Computed values

According to r²SCAN+rVV10//rev-vdW-DF2, an overlayer of Si adatoms on the Al/Cu-terminated θ-phase CuAl2(101) surface (A = 1.41 nm²) (remark: not checked against measurements; the surface itself rearranges) has a mean formation energy per adsorbate at 12.8 per nm², against SiH4(g) and H2(g) of 0.00 eV and a mean formation energy per adsorbate at 14.9 per nm², against SiH4(g) and H2(g) of 0.01 eV.